1. VWCr₂ (Fm-3m), neutral Cr vacancy, 32 atoms/cell: revTPSS density of states within about 0.4 eV of the Fermi energy 0.728 states/eV per atom